Calculated properties

Compound  Space group  Method  Remark  Mixing energy relative to CoNi3 and CoCu3 in the R-3m structure [meV/atom]
CoCu2Ni  C2/m, #12  HSE06 hybrid DFT  doubtful  -5.118